Simulation summary

Calculations on Sb substituting for S in Ba2SH2 (P-3m1) (1 in 6) with HSE yield an energy of substitution of 3.78 eV. Calculations on germanium at the silver position (site 2 of 2) in Ag3PSe4 (No. 31) (substituted fraction x = 1/12) with r2SCAN+rVV10 yield an energy of substitution of 1.10 eV. With SevenNet-l3i5 (machine-learned potential), we obtain for Ge substituting for Si (6-fold site) in Ti2MoC2Si (P3m1) (1 in 8) an energy of substitution of 0.05 eV. With GGA-PBEsol, we obtain for In substituting for Al (next to 3 Al, 1 Hf and 12 Mn) in HfMn8Al3 (P3m1) (1 in 9) an energy of substitution of 1.29 eV. With GGA-PBEsol, we obtain for antimony at the platinum position (next to 2 Cu and 10 Pt) in CuPt7 (No. 225) (substituted fraction x = 1/28) (remark: doubtful) an energy of substitution of -0.51 eV. With HSE, we obtain for copper at the nickel position in ε-FeSi-type NiSi (substituted fraction x = 1/16) (remark: doubtful: it includes the strain energy of another functional's geometry) an energy of substitution of 1.83 eV. With GGA-PBEsol, we obtain for thallium at the indium position (site 2 of 2) in In3ScSe6Y2 (No. 12) (substituted fraction x = 1/12) an energy of substitution of -0.30 eV. With HSE, we obtain for mercury at the thallium position in S4TaTl3 (No. 217) (substituted fraction x = 1/12) (remark: doubtful: it includes the strain energy of another functional's geometry) an energy of substitution of 1.67 eV. Calculations on indium at the gold position in Au6Ba2MgSi (No. 166) (substituted fraction x = 1/18) with r2SCAN+SOC (remark: doubtful: it includes the strain energy of another functional's geometry) yield an energy of substitution of 0.57 eV. With SOGGA, we obtain for tin at the arsenic position (next to 4 Ga) in AsGaInSb (No. 115) (substituted fraction x = 1/8) (remark: doubtful: it includes the strain energy of another functional's geometry) an energy of substitution of 0.67 eV. With r²SCAN, we obtain for N substituting for Se (site 2 of 4) in Zn2SSe (Pm) (1 in 8) an energy of substitution of 3.22 eV. With MACE-MPA-0+D3(BJ) (machine-learned potential), we obtain for cobalt at the copper position in Al2Cu2S3Se (No. 5) (substituted fraction x = 1/8) an energy of substitution of 0.70 eV.